A complex of substitutional Al on the Hf site and an interstitial H atom in polar orthorhombic HfO₂ (No. 29) (most favourable atomic arrangement for each defect charge) was studied in hybrid DFT (HSE06) (remark: not checked against measurements), where its CTL (0/-2) referenced to the valence band edge, cell volume changed hydrostatically by -1.5% equals 4.494 eV, its CTL (0/-2) referenced to the valence band edge, cell volume changed hydrostatically by +1.5% equals 4.445 eV, its Fermi level above E_V at which the stable charge state changes between 0 and -2, with -2% biaxial strain in the (001) plane equals 4.421 eV, its Fermi level above E_V at which the stable charge state changes between 0 and -2, with +2% biaxial strain in the (001) plane equals 4.438 eV, its CTL (0/-2) referenced to the valence band edge at -1% strain, uniaxial loading along [100] equals 4.435 eV and its CTL (0/-2) referenced to the valence band edge at +1% strain, uniaxial loading along [100] equals 4.497 eV. Within hybrid DFT (HSE06), P on Si's site next to P on Si's site in β-Si3N4 (P63/m) (in its lowest form at each charge) (remark: the pair may not be bound; not checked against measurements) is found to have a CTL (+2/0) referenced to the valence band edge, cell volume changed hydrostatically by -1.5% of 2.943 eV, a CTL (+2/0) referenced to the valence band edge, cell volume changed hydrostatically by +1.5% of 2.842 eV, a Fermi level above E_V at which the stable charge state changes between +2 and 0, with -2% biaxial strain in the (001) plane of 3.068 eV, a Fermi level above E_V at which the stable charge state changes between +2 and 0, with +2% biaxial strain in the (001) plane of 2.677 eV, a CTL (+2/0) from the valence band edge at -1% strain, [100] uniaxial loading, most favourable orientation of 2.904 eV and a CTL (+2/0) from the valence band edge at +1% strain, [100] uniaxial loading, most favourable orientation of 2.860 eV. Within hybrid DFT (HSE06), a complex of substitutional N and substitutional O in C (No. 227) (most favourable atomic arrangement for each defect charge) is found to have a CTL (+1/0) referenced to the valence band edge, cell volume changed hydrostatically by -1.5% of 2.552 eV, a CTL (+1/0) referenced to the valence band edge, cell volume changed hydrostatically by +1.5% of 2.392 eV, a thermodynamic transition level +1/0 above the valence band edge for -2% biaxial strain on (001), in the most stable defect orientation of 2.238 eV, a thermodynamic transition level +1/0 above the valence band edge for +2% biaxial strain on (001), in the most stable defect orientation of 1.897 eV, a CTL (+1/0) from the valence band edge at -1% strain, [110] uniaxial loading, most favourable orientation of 2.380 eV and a CTL (+1/0) from the valence band edge at +1% strain, [110] uniaxial loading, most favourable orientation of 2.400 eV. Substitutional Zr on the Y site in cubic Y₂O₃ (No. 206) (most favourable atomic arrangement for each defect charge) was studied in hybrid DFT (HSE06) (remark: the supercell may bias an open shell's anisotropy; its two charges lie on unlike sites or axes; not checked against measurements), where its CTL (0/-1) referenced to the valence band edge, cell volume changed hydrostatically by -1.5% equals 5.418 eV, its CTL (0/-1) referenced to the valence band edge, cell volume changed hydrostatically by +1.5% equals 5.278 eV, its thermodynamic transition level 0/-1 above the valence band edge for -2% biaxial strain on (001), in the most stable defect orientation equals 5.408 eV, its thermodynamic transition level 0/-1 above the valence band edge for +2% biaxial strain on (001), in the most stable defect orientation equals 5.169 eV, its CTL (0/-1) from the valence band edge at -1% strain, [110] uniaxial loading, most favourable orientation equals 5.340 eV and its CTL (0/-1) from the valence band edge at +1% strain, [110] uniaxial loading, most favourable orientation equals 5.299 eV. Be on Si's site in 3C-SiC (F-43m) (in its lowest form at each charge) was studied in hybrid DFT (HSE06) (remark: not checked against measurements), where its CTL (-1/-2) referenced to the valence band edge, cell volume changed hydrostatically by -1.5% equals 1.221 eV, its CTL (-1/-2) referenced to the valence band edge, cell volume changed hydrostatically by +1.5% equals 1.239 eV, its thermodynamic transition level -1/-2 above the valence band edge for -2% biaxial strain on (001), in the most stable defect orientation equals 1.151 eV, its thermodynamic transition level -1/-2 above the valence band edge for +2% biaxial strain on (001), in the most stable defect orientation equals 1.111 eV, its CTL (-1/-2) from the valence band edge at -1% strain, [110] uniaxial loading, most favourable orientation equals 1.167 eV and its CTL (-1/-2) from the valence band edge at +1% strain, [110] uniaxial loading, most favourable orientation equals 1.198 eV. Interstitial H next to interstitial O in monoclinic ZrO2 (P21/c) (in its lowest form at each charge) was studied in hybrid DFT (HSE06) (remark: the pair may not be bound; not checked against measurements), where its CTL (-1/-3) referenced to the valence band edge, cell volume changed hydrostatically by -1.5% equals 4.654 eV, its CTL (-1/-3) referenced to the valence band edge, cell volume changed hydrostatically by +1.5% equals 4.595 eV, its Fermi level above E_V at which the stable charge state changes between -1 and -3, with -2% biaxial strain in the (001) plane equals 4.737 eV, its Fermi level above E_V at which the stable charge state changes between -1 and -3, with +2% biaxial strain in the (001) plane equals 4.526 eV, its CTL (-1/-3) referenced to the valence band edge at -1% strain, uniaxial loading along [100] equals 4.669 eV and its CTL (-1/-3) referenced to the valence band edge at +1% strain, uniaxial loading along [100] equals 4.564 eV. A complex of a vacancy on the Hf sublattice and an interstitial H atom in ordered Hf₀.₅Zr₀.₅O₂ (No. 7) (chemically ordered alloy, most stable configuration at every charge state) was studied in hybrid DFT (HSE06) (remark: not checked against measurements), where its CTL (-1/-3) referenced to the valence band edge, cell volume changed hydrostatically by -1.5% equals 1.700 eV, its CTL (-1/-3) referenced to the valence band edge, cell volume changed hydrostatically by +1.5% equals 1.654 eV, its Fermi level above E_V at which the stable charge state changes between -1 and -3, with -2% biaxial strain in the (001) plane equals 1.733 eV, its Fermi level above E_V at which the stable charge state changes between -1 and -3, with +2% biaxial strain in the (001) plane equals 1.622 eV, its CTL (-1/-3) referenced to the valence band edge at -1% strain, uniaxial loading along [100] equals 1.695 eV and its CTL (-1/-3) referenced to the valence band edge at +1% strain, uniaxial loading along [100] equals 1.658 eV. Within hybrid DFT (HSE06), substitutional Ru on the Al site in alpha-Al₂O₃ (most favourable atomic arrangement for each defect charge) (remark: the supercell may bias an open shell's anisotropy; not checked against measurements) is found to have a CTL (0/-1) referenced to the valence band edge, cell volume changed hydrostatically by -1.5% of 4.402 eV, a CTL (0/-1) referenced to the valence band edge, cell volume changed hydrostatically by +1.5% of 4.326 eV, a Fermi level above E_V at which the stable charge state changes between 0 and -1, with -2% biaxial strain in the (001) plane of 4.359 eV, a Fermi level above E_V at which the stable charge state changes between 0 and -1, with +2% biaxial strain in the (001) plane of 4.120 eV, a CTL (0/-1) from the valence band edge at -1% strain, [100] uniaxial loading, most favourable orientation of 4.365 eV and a CTL (0/-1) from the valence band edge at +1% strain, [100] uniaxial loading, most favourable orientation of 4.323 eV. Within hybrid DFT (HSE06), the C–vacancy pair in diamond cubic Si (most favourable atomic arrangement for each defect charge) (remark: the spin is unsure) is found to have a CTL (0/-1) referenced to the valence band edge, cell volume changed hydrostatically by -1.5% of 0.574 eV, a CTL (0/-1) referenced to the valence band edge, cell volume changed hydrostatically by +1.5% of 0.629 eV, a thermodynamic transition level 0/-1 above the valence band edge for -2% biaxial strain on (001), in the most stable defect orientation of 0.464 eV, a thermodynamic transition level 0/-1 above the valence band edge for +2% biaxial strain on (001), in the most stable defect orientation of 0.476 eV, a CTL (0/-1) from the valence band edge at -1% strain, [110] uniaxial loading, most favourable orientation of 0.506 eV and a CTL (0/-1) from the valence band edge at +1% strain, [110] uniaxial loading, most favourable orientation of 0.564 eV. Within hybrid DFT (HSE06), P on Si's site next to interstitial H in HfSiO4 (I41/amd) (in its lowest form at each charge) (remark: the pair may not be bound; not checked against measurements) is found to have a CTL (+2/0) referenced to the valence band edge, cell volume changed hydrostatically by -1.5% of 4.244 eV, a CTL (+2/0) referenced to the valence band edge, cell volume changed hydrostatically by +1.5% of 4.272 eV, a Fermi level above E_V at which the stable charge state changes between +2 and 0, with -2% biaxial strain in the (001) plane of 4.185 eV, a Fermi level above E_V at which the stable charge state changes between +2 and 0, with +2% biaxial strain in the (001) plane of 4.319 eV, a CTL (+2/0) from the valence band edge at -1% strain, [100] uniaxial loading, most favourable orientation of 4.252 eV and a CTL (+2/0) from the valence band edge at +1% strain, [100] uniaxial loading, most favourable orientation of 4.287 eV. Within hybrid DFT (HSE06), substitutional Os on the Ga site in InGaZnO₄ (indium gallium zinc oxide) (No. 10) (cation-ordered cell, minimum-energy defect configuration for every charge state) (remark: the spin is unsure; the supercell may bias an open shell's anisotropy; not checked against measurements) is found to have a CTL (+2/+1) referenced to the valence band edge, cell volume changed hydrostatically by -1.5% of 1.922 eV, a CTL (+2/+1) referenced to the valence band edge, cell volume changed hydrostatically by +1.5% of 2.035 eV, a Fermi level above E_V at which the stable charge state changes between +2 and +1, with -2% biaxial strain in the (001) plane of 2.016 eV, a Fermi level above E_V at which the stable charge state changes between +2 and +1, with +2% biaxial strain in the (001) plane of 1.971 eV, a CTL (+2/+1) referenced to the valence band edge at -1% strain, uniaxial loading along [100] of 1.979 eV and a CTL (+2/+1) referenced to the valence band edge at +1% strain, uniaxial loading along [100] of 1.980 eV. Cd on Al's site in wurtzite AlN (P63mc) (in its lowest form at each charge) was studied in hybrid DFT (HSE06) (remark: not checked against measurements), where its CTL (0/-1) referenced to the valence band edge, cell volume changed hydrostatically by -1.5% equals 1.010 eV, its CTL (0/-1) referenced to the valence band edge, cell volume changed hydrostatically by +1.5% equals 0.996 eV, its Fermi level above E_V at which the stable charge state changes between 0 and -1, with -2% biaxial strain in the (001) plane equals 1.075 eV, its Fermi level above E_V at which the stable charge state changes between 0 and -1, with +2% biaxial strain in the (001) plane equals 0.903 eV, its CTL (0/-1) from the valence band edge at -1% strain, [100] uniaxial loading, most favourable orientation equals 1.022 eV and its CTL (0/-1) from the valence band edge at +1% strain, [100] uniaxial loading, most favourable orientation equals 0.984 eV. Within hybrid DFT (HSE06), an interstitial Au atom in low quartz (SiO₂) (most favourable atomic arrangement for each defect charge) (remark: a doubtful state; not checked against measurements) is found to have a CTL (+1/-1) referenced to the valence band edge, cell volume changed hydrostatically by -1.5% of 4.698 eV, a CTL (+1/-1) referenced to the valence band edge, cell volume changed hydrostatically by +1.5% of 4.611 eV, a Fermi level above E_V at which the stable charge state changes between +1 and -1, with -2% biaxial strain in the (001) plane of 4.806 eV, a CTL (+1/-1) from the valence band edge at -1% strain, [100] uniaxial loading, most favourable orientation of 4.699 eV and a CTL (+1/-1) from the valence band edge at +1% strain, [100] uniaxial loading, most favourable orientation of 4.601 eV. Within hybrid DFT (HSE06), O on As's site next to interstitial H in zinc-blende GaAs (F-43m) (in its lowest form at each charge) is found to have a CTL (+2/0) referenced to the valence band edge, cell volume changed hydrostatically by -1.5% of 0.345 eV, a CTL (+2/0) referenced to the valence band edge, cell volume changed hydrostatically by +1.5% of 0.501 eV, a thermodynamic transition level +2/0 above the valence band edge for +2% biaxial strain on (001), in the most stable defect orientation of 0.430 eV, a CTL (+2/0) from the valence band edge at -1% strain, [110] uniaxial loading, most favourable orientation of 0.336 eV and a CTL (+2/0) from the valence band edge at +1% strain, [110] uniaxial loading, most favourable orientation of 0.394 eV. Within hybrid DFT (HSE06), an oxygen divacancy in sinoite (Si₂N₂O) (most favourable atomic arrangement for each defect charge) (remark: its two charges lie on unlike sites or axes; not checked against measurements) is found to have a CTL (+2/0) referenced to the valence band edge, cell volume changed hydrostatically by -1.5% of 1.226 eV, a CTL (+2/0) referenced to the valence band edge, cell volume changed hydrostatically by +1.5% of 1.387 eV, a Fermi level above E_V at which the stable charge state changes between +2 and 0, with -2% biaxial strain in the (001) plane of 1.139 eV, a Fermi level above E_V at which the stable charge state changes between +2 and 0, with +2% biaxial strain in the (001) plane of 1.614 eV, a CTL (+2/0) referenced to the valence band edge at -1% strain, uniaxial loading along [100] of 1.255 eV and a CTL (+2/0) referenced to the valence band edge at +1% strain, uniaxial loading along [100] of 1.348 eV. Within hybrid DFT (HSE06), substitutional Mo on the Ga site in hexagonal GaN (most favourable atomic arrangement for each defect charge) (remark: not checked against measurements) is found to have a CTL (+2/+1) referenced to the valence band edge, cell volume changed hydrostatically by -1.5% of 1.236 eV, a CTL (+2/+1) referenced to the valence band edge, cell volume changed hydrostatically by +1.5% of 1.260 eV, a Fermi level above E_V at which the stable charge state changes between +2 and +1, with -2% biaxial strain in the (001) plane of 1.165 eV, a Fermi level above E_V at which the stable charge state changes between +2 and +1, with +2% biaxial strain in the (001) plane of 1.193 eV, a CTL (+2/+1) from the valence band edge at -1% strain, [100] uniaxial loading, most favourable orientation of 1.206 eV and a CTL (+2/+1) from the valence band edge at +1% strain, [100] uniaxial loading, most favourable orientation of 1.232 eV. A complex of a vacancy on the Mg sublattice and an interstitial H atom in B1 MgO (most favourable atomic arrangement for each defect charge) was studied in hybrid DFT (HSE06) (remark: the supercell may bias an open shell's anisotropy; not checked against measurements), where its CTL (+1/0) referenced to the valence band edge, cell volume changed hydrostatically by -1.5% equals 0.229 eV, its CTL (+1/0) referenced to the valence band edge, cell volume changed hydrostatically by +1.5% equals 0.253 eV, its thermodynamic transition level +1/0 above the valence band edge for -2% biaxial strain on (001), in the most stable defect orientation equals 0.144 eV, its thermodynamic transition level +1/0 above the valence band edge for +2% biaxial strain on (001), in the most stable defect orientation equals 0.199 eV, its CTL (+1/0) from the valence band edge at -1% strain, [110] uniaxial loading, most favourable orientation equals 0.203 eV and its CTL (+1/0) from the valence band edge at +1% strain, [110] uniaxial loading, most favourable orientation equals 0.199 eV. A vacancy on the Zn sublattice in zinc-blende ZnS (most favourable atomic arrangement for each defect charge) was studied in hybrid DFT (HSE06) (remark: not checked against measurements), where its CTL (0/-2) referenced to the valence band edge, cell volume changed hydrostatically by -1.5% equals 0.959 eV, its CTL (0/-2) referenced to the valence band edge, cell volume changed hydrostatically by +1.5% equals 1.028 eV, its thermodynamic transition level 0/-2 above the valence band edge for -2% biaxial strain on (001), in the most stable defect orientation equals 0.973 eV, its thermodynamic transition level 0/-2 above the valence band edge for +2% biaxial strain on (001), in the most stable defect orientation equals 0.972 eV, its CTL (0/-2) from the valence band edge at -1% strain, [110] uniaxial loading, most favourable orientation equals 0.974 eV and its CTL (0/-2) from the valence band edge at +1% strain, [110] uniaxial loading, most favourable orientation equals 0.988 eV. Substitutional Cu in diamond-cubic Ge (No. 227) (most favourable atomic arrangement for each defect charge) was studied in hybrid DFT (HSE06) (remark: the spin is unsure), where its CTL (-1/-2) referenced to the valence band edge, cell volume changed hydrostatically by -1.5% equals 0.392 eV, its CTL (-1/-2) referenced to the valence band edge, cell volume changed hydrostatically by +1.5% equals 0.357 eV, its thermodynamic transition level -1/-2 above the valence band edge for -2% biaxial strain on (001), in the most stable defect orientation equals 0.375 eV, its thermodynamic transition level -1/-2 above the valence band edge for +2% biaxial strain on (001), in the most stable defect orientation equals 0.271 eV and its CTL (-1/-2) from the valence band edge at +1% strain, [110] uniaxial loading, most favourable orientation equals 0.350 eV. Within hybrid DFT (HSE06), substitutional Y on the Ge site in rutile GeO₂ (No. 136) (most favourable atomic arrangement for each defect charge) (remark: the supercell may bias an open shell's anisotropy; not checked against measurements) is found to have a CTL (0/-1) referenced to the valence band edge, cell volume changed hydrostatically by -1.5% of 0.316 eV, a CTL (0/-1) referenced to the valence band edge, cell volume changed hydrostatically by +1.5% of 0.320 eV, a Fermi level above E_V at which the stable charge state changes between 0 and -1, with -2% biaxial strain in the (001) plane of 0.355 eV, a Fermi level above E_V at which the stable charge state changes between 0 and -1, with +2% biaxial strain in the (001) plane of 0.333 eV, a CTL (0/-1) referenced to the valence band edge at -1% strain, uniaxial loading along [100] of 0.323 eV and a CTL (0/-1) referenced to the valence band edge at +1% strain, uniaxial loading along [100] of 0.320 eV. A vacancy of Be next to a vacancy of O in wurtzite BeO (P63mc) (in its lowest form at each charge) was studied in hybrid DFT (HSE06) (remark: not checked against measurements), where its CTL (0/-1) referenced to the valence band edge, cell volume changed hydrostatically by -1.5% equals 5.437 eV, its CTL (0/-1) referenced to the valence band edge, cell volume changed hydrostatically by +1.5% equals 5.536 eV, its Fermi level above E_V at which the stable charge state changes between 0 and -1, with -2% biaxial strain in the (001) plane equals 5.364 eV, its Fermi level above E_V at which the stable charge state changes between 0 and -1, with +2% biaxial strain in the (001) plane equals 5.506 eV, its CTL (0/-1) from the valence band edge at -1% strain, [100] uniaxial loading, most favourable orientation equals 5.482 eV and its CTL (0/-1) from the valence band edge at +1% strain, [100] uniaxial loading, most favourable orientation equals 5.511 eV.